Calculated properties

Compound & Case & Method & Remark & Core-level O 1s binding energy (from the vacuum level of the adsorbate-free surface, calibrated to one measured line) [eV] & Core-level O 1s binding-energy shift (relative to the substrate's own line) [eV] \\
\hline
a-SiO$_{2}$ with OH coverage of 4.1 nm⁻² & O atom (bonded to C and Hf, and to Si of the surface) of intact adsorbed Hf(OMe)4, adsorbate coverage of 0.69 per nm² & HSE06 ΔSCF on r2SCAN+rVV10 geometries & its lab check passed, but had no case like this; one small patch, and a learned potential made the glass; the surface is metastable, as it has a lower form & 538.04 & -0.13 \\